P2S6Sr in C2/c; r²SCAN+rVV10; max. phonon frequency 671 1/cm; highest long-wavelength LO phonon frequency ωLO 667 1/cm; ⟨ωph⟩ 257 1/cm; ΘD from the first moment of the phonon DOS 493 K; largest gap in the vibrational density of states (VDOS) 57 1/cm; zero-point vibrational energy (ZPVE) 47.8 meV/atom
CsGdTe4 (cesium gadolinium telluride) in P4/nbm; r²SCAN+rVV10; max. phonon frequency 179 1/cm; ⟨ωph⟩ 89 1/cm; ΘD from the first moment of the phonon DOS 171 K; largest gap in the vibrational density of states (VDOS) 34 1/cm; zero-point vibrational energy (ZPVE) 16.6 meV/atom; constant-volume specific heat capacity at 298 K 0.184 J/g·K
Mg2CrV3O8 (magnesium chromium vanadium oxide) in R-3; r²SCAN+U; max. phonon frequency 709 1/cm; highest long-wavelength LO phonon frequency ωLO 709 1/cm; ⟨ωph⟩ 403 1/cm; ΘD from the first moment of the phonon DOS 773 K; largest gap in the vibrational density of states (VDOS) 34 1/cm; zero-point vibrational energy (ZPVE) 75.0 meV/atom
BaFMnP in P4/nmm; r²SCAN; max. phonon frequency 362 1/cm; highest long-wavelength LO phonon frequency ωLO 357 1/cm; ⟨ωph⟩ 187 1/cm; ΘD from the first moment of the phonon DOS 360 K; largest gap in the vibrational density of states (VDOS) 0 1/cm; zero-point vibrational energy (ZPVE) 34.9 meV/atom